DFT results

When ZnCd₂Mg₂Se₅ (No. 44) is calculated with CAM-B3LYP+SOC, the V/N is 26.7 Å^3/atom. When MoSi2-type ZnTi₂ is calculated with SevenNet-l3i5 (machine-learned potential), the V/N is 16.3 Å^3/atom. We ran SCAN on YSH (P-6m2) and found that its formation energy from the elements is -1.81 eV per atom. When ZnTa2O6 (C2/m) (on the lattice of CdTa2O6) is calculated with r2SCAN+D3(BJ), the calculated direct band gap is 4.640 eV. In experiments on unstrained ZnTa2O6 (Pbcn), the band gap is 4.36 eV. We ran MS0 on PtLa₂ (No. 140) and found that its formation energy from the elements is -0.76 eV per atom. We ran revTPSS on AlGa₅In₂N₈ (No. 156) and found that its calculated direct band gap is 0.298 eV. We ran ωB97X on Cd2SeTe (R3m) (+2% uniaxial strain along [0001]) and found that its calculated E_gap is 4.88 eV. We ran PBEsol on InAl3P2As2 (Amm2) (+3.6% uniaxial strain along [100]) and found that its V/N is 23.2 Å^3/atom. We ran WC on PdSb₂ (No. 58) and found that its lowest zone-center optical phonon frequency (negative if imaginary) is 70.52 cm⁻¹. When Ca₃AsBr₃ (No. 221) is calculated with r2SCAN (remark: without LO-TO splitting), the top zone-centre optical mode is 196 cm⁻¹. When Ga2AlBAs4 (P-42m) is calculated with LDA, the lowest zone-center optical phonon frequency (negative if imaginary) is 79.96 cm⁻¹. When Ga₃AlSrBaO₈ (No. 143) is calculated with HSE06 (remark: doubtful: it includes the strain energy of another functional's geometry), the mixing energy relative to BaSrAl₄O₈ and BaSrGa₄O₈ in the P-31m structure is 1.137 meV per atom. We ran PBEsol on InZr₂N (No. 194) (biaxially strained by +0.75% in the (0001) plane) (remark: without LO-TO splitting) and found that its top zone-centre optical mode is 519 cm⁻¹. We ran r2SCAN+SOC on InGa2AlSb4 (C2/m) and found that its calculated E_gap is 0.00 eV. We ran HSE06 on MgSO₄ (No. 63) and found that its calculated E_gap is 7.87 eV. When La₄S₂TeSeH₄ (No. 12) is calculated with r2SCAN, the electron effective mass is 0.42 m_0. When GaAlIn₂S₄ (No. 1) is calculated with PBEsol, the density ρ is 3.992 g/cm³, the mean nearest-neighbour distance is 2.431 Å, the unit-cell parameter a is 5.918 Å, the lattice constant b is 6.039 Å, the unit-cell parameter c is 6.763 Å and the average S-site bond length (2 nearest neighbors) is 2.284 Å. When TaSbO₅ (No. 85) is calculated with r2SCAN+D3(BJ)-ATM, the electron effective mass is 0.55 m_0. We ran EV93 on SrCa2As2 (P-3m1) and found that its hole effective mass (harmonic mean over directions) is 0.666 m_0. When Ba₂PBr (No. 166) is calculated with PBEsol, the formation energy from the elements is -1.64 eV per atom. We ran mBEEF on A15 Mo₃Ge and found that its V/N is 14.7 Å^3/atom. We ran PET-OMAD-S+D3(BJ) (machine-learned potential) on H2SO4 (C2/c) (at 1.5 GPa) (remark: without LO-TO splitting) and found that its top zone-centre optical mode is 2680 cm⁻¹. When YNiSiN (P4/nmm) is calculated with TPSS, the density of states within about 0.2 eV of the Fermi energy is 0.378 states/eV per atom. When MgZr₂Sc (No. 119) is calculated with HSE06, the V/N is 22.8 Å^3/atom.